Calculated properties

HISS run on zirconium orthogermanate in P4/nbm (remark: doubtful: the cell and its end members may not have kept one structure) finished: mixing energy relative to GeO2 and ZrO2 in the Pbcn structure = -22.36 meV atom⁻¹